Calculations on MnSiO3 (space group R-3) (at the lattice parameters of MnGeO3) with PBEsol (remark: without LO-TO splitting) yield a top optical phonon of 693 cm-1.